Task: estimate the MS-PBEl result for a (11-20)-oriented film of SrPdSb (thickness t ≈ 9 Å (ordered-cell indices)).
Answer: work function φ 3.74 eV

Task: estimate the r2SCAN meta-GGA result for the (001) facet of YCu$_{4}$ [I4/mmm] (6.7 Å slab).
Answer: work function φ 3.51 eV

Q: What does r2SCAN meta-GGA give for the (111) facet of YbSn$_{3}$ [Pm-3m] (10.7 Å slab)?
A: The work function φ is 3.84 eV.

Task: estimate the r2SCAN meta-GGA result for the (010) facet of Pd$_{2}$Cu$_{3}$Ga$_{8}$ [Cmmm] (12.3 Å slab) (remark: doubtful).
Answer: work function φ 4.44 eV

Q: What does DFT (PBEsol) give for a (100)-oriented film of SrZn$_{2}$Al$_{2}$ (film thickness ~8 Å, plane indexed on the ordered lattice, Ga replacing the outermost Al atoms)?
A: The work function φ is 3.62 eV.

Task: estimate the HISS result for the (010) facet of Nb$_{3}$Mo$_{2}$Ru [Cmmm] (6.7 Å slab).
Answer: work function φ 4.68 eV

Task: estimate the HSEsol result for the (100) surface of ZrNbSb [Pnma] (14.7 Å film).
Answer: work function φ 2.95 eV

Q: What does HSE06 hybrid DFT give for the (001) facet of Ti$_{2}$IrRh [Cmcm] (4.3 Å slab)?
A: The work function φ is 4.22 eV.

Task: estimate the r2SCAN meta-GGA result for the (100) facet of Sc$_{2}$MoSi$_{2}$ [P4/mbm] (13.3 Å slab).
Answer: work function φ 3.71 eV

Q: What does rev-vdW-DF2 give for a 2D slab of VSn$_{2}$Se$_{6}$ [C2/m] (number of layers: 1)?
A: The work function φ is 5.74 eV.

Task: estimate the r2SCAN+SOC result for the (100) surface of Mg2Pd2In3 [C2/m] (13.7 Å film).
Answer: work function φ 4.07 eV

Q: What does HSE06 hybrid DFT give for a (010)-oriented film of Ca$_{2}$AlSi (film thickness ~11 Å, plane indexed on the ordered lattice, Li replacing the outermost Ca atoms)?
A: The work function φ is 3.94 eV.

Q: What does DFT (PBEsol) give for the (10-10) facet of MgCuAs [P6$_{3}$mc] (17.7 Å slab)?
A: The work function φ is 4.63 eV.

Task: estimate the HSE06 hybrid DFT result for the (10-10) facet of WRu$_{5}$ [P-62m] (8.2 Å slab).
Answer: work function φ 4.33 eV

Task: estimate the HSE06 hybrid DFT result for the (100) surface of PtAl3 [Pnma] (6.8 Å film).
Answer: work function φ 4.01 eV

Task: estimate the DFT (PBEsol) result for the (100) surface of VMoRu [P4/nmm] (4.5 Å film).
Answer: work function φ 4.21 eV

Task: estimate the rVV10 result for a 2D slab of NbSn$_{3}$S$_{8}$ [C2/m] (number of layers: 2) (remark: doubtful: the cells may differ in a second way, such as a distortion that only some of them made, so their differences needn't come from the stated change).
Answer: work function φ 5.89 eV

Q: What does HSE12s give for the (110) facet of CoNiZnGe [F-43m] (6.0 Å slab)?
A: The work function φ is 4.81 eV.

Task: estimate the WC result for the (101) facet of Sc$_{2}$HfRu$_{3}$ [P4/mmm] (12.1 Å slab).
Answer: work function φ 3.61 eV

Task: estimate the AM05 result for the (110) facet of Sc$_{2}$RuIn [P4/mmm] (6.9 Å slab).
Answer: work function φ 3.57 eV

Q: What does DFT (PBEsol) give for the (11-20) facet of Mg$_{2}$Pd$_{4}$AuBi [R-3m] (9.1 Å slab)?
A: The work function φ is 4.34 eV.

Q: What does HISS give for the (10-10) facet of Mg$_{2}$RhSi [P6$_{3}$/mmc] (10.8 Å slab)?
A: The work function φ is 3.61 eV.

Q: What does HSE06 hybrid DFT give for the (110) facet of Sc$_{2}$CoGa [Fm-3m] (6.8 Å slab) (remark: not the ground state; doubtful)?
A: The work function φ is 4.02 eV.

Q: What does r2SCAN meta-GGA give for the (001) surface of NiZnAs [P4/nmm] (11.0 Å film)?
A: The work function φ is 4.44 eV.